First-principles data

Cu (space group Fm-3m), foreign W atom on the (111) crystal face, W dopant occupying a surface Cu lattice site in the middle of the terrace, one dopant per 7.6 Å step length, non-reconstructed (332) vicinal slab, 11.7 Å terraces, close-packed B-step with a triangular microfacet by PBEsol (remark: converged only to about 0.04 eV) -> change in the work function from the clean surface's 0.11 eV